Calculated properties

| compound | symmetry | system | theory | ionization energy [eV] |
|---|---|---|---|---|
| Ga2AlP2Sb | P3m1 | (11-20) surface, 8.1 Å film | HSE03 | 5.3 |